Computed values

Crystal	Symmetry	Case	Theory	Remark	Result
2H-WSe2	-	(N_Se + N_Se) complex, 2H polytype, at the measured lattice, charge 0, atom: Se with 3 W at 2.54 to 2.58 Å and 2 N at 3.21 to 3.22 Å, 3.2 Å from the defect	r2SCAN	-	net Bader charge on Se in the ground state -0.56 e; Bader charge difference Δq of Se (defective minus pristine crystal) -0.01 e
Ir	Fm-3m	Se on Ir's site at the top of the slip by 1/6[11-2] on (111)	r2SCAN	-	QTAIM charge of Se in the site adjacent to the fault plane 0.12 e; shortest interatomic distance from Se at the site adjacent to the fault plane (closest site) 2.493 angstrom; Q_Bader(Se), far from the fault 0.14 e; shortest bond length of Se in the bulk-like region away from the fault 2.551 angstrom; relaxation volume at a bulk-like site far from the fault plane 3.4 Å3
clean Rh(111)	-	Se atom (bonded to 3 Rh of the surface) of reacted H2Se (split into Se (on Rh) and 2 × H (on Rh)), θ = 1.01 nm⁻²	r2SCAN on r2SCAN+rVV10 geometries	other products may be lower	net Bader charge of the selenium atom in the ground state -0.07 e; QTAIM charge of Se in the presence of the core hole, including the hole's charge -0.17 e; Bader electron gain ΔN of the adsorbate in response to core ionization (overestimates the transferred charge) 1.10
BAs	F-43m, #216	Se_As at the (111) CTB, ortho-twin, in the +1 charge state	r2SCAN (VASP)	-	QTAIM charge of Se in the site adjacent to the fault plane -0.7 e; minimum Se–B separation for the site nearest the fault plane 2.122 angstrom; Se off-site displacement (site nearest the fault plane) 0.00 angstrom; Q_Bader(Se), far from the fault -0.7 e; shortest Se–B bond length far from the fault 2.120 angstrom; Se off-site displacement (far from the fault plane) 0.00 angstrom
BN	F-43m, #216	substitutional Se on the N site at the (111) intrinsic stacking fault, net charge +1 e	r2SCAN	-	QTAIM charge of Se in the site adjacent to the fault plane -1.23 e; shortest interatomic distance from Se at the site adjacent to the fault plane (closest site) 1.849 angstrom; Q_Bader(Se), far from the fault -1.24 e; shortest bond length of Se in the bulk-like region away from the fault 1.843 angstrom